When a neutral Pb vacancy (next to 1 S and 5 Te) in Pb3STe2 (I4/mmm) (30-atom cell, from the pure elements) is calculated with r²SCAN (remark: doubtful: it includes the strain energy of another functional's geometry), the formation energy is 1.73 eV. We ran GGA-PBE on neutral V_Pb (next to 3 S and 3 Se) in Pb₃SSeTe (P3m1) (24-atom cell, from the pure elements) and found that its formation energy is 2.17 eV.